First-principles data

When the point defect P_{C} (next to 6 Ti) in HfTi4C2N3 (space group R3m, No. 160) (substitution level 1/8) is calculated with DFT-PBEsol, the substitution energy is 1.41 eV.
When the point defect Ru_{Cd} in cadmium diarsenide (CdAs2) (space group I4_122, No. 98) (substitution level 1/8) is calculated with AM05 (remark: doubtful: it includes the strain energy of another functional's geometry), the substitution energy is 2.44 eV.
We ran SCAN+rVV10 on the point defect Pt_{Ga} in SC16 gallium(III) arsenide (substitution level 1/32) (remark: doubtful: it includes the strain energy of another functional's geometry) and found that its substitution energy is 0.68 eV.
When the point defect Ga_{Sn} (next to 2 S and 4 Se) in HfSnSSe3 (space group P2/m, No. 10) (substitution level 1/4) is calculated with rev-vdW-DF2, the substitution energy is 0.31 eV.
We ran DFT-PBEsol on the point defect P_{N} in TiWN (space group I4_1md, No. 109) (substitution level 1/10) and found that its substitution energy is 3.66 eV.
When the point defect Pb_{Mg} in Ba2MgAu (space group R3m, No. 160) (substitution level 1/7) is calculated with PET-OMAD-S (machine-learned potential), the substitution energy is -0.59 eV.
When the point defect Pb_{Ag} in PtAg (space group Pmmn, No. 59) (substitution level 1/16) is calculated with DFT-r2SCAN (remark: doubtful: it includes the strain energy of another functional's geometry), the substitution energy is 0.40 eV.
We ran DFT-PBEsol on the point defect As_{Se} (next to 3 Cd and 1 Mg) in ordered Mg0.125Cd0.75Zn0.125Se (space group I-4m2, No. 119) (substitution level 1/16) and found that its substitution energy is 2.21 eV.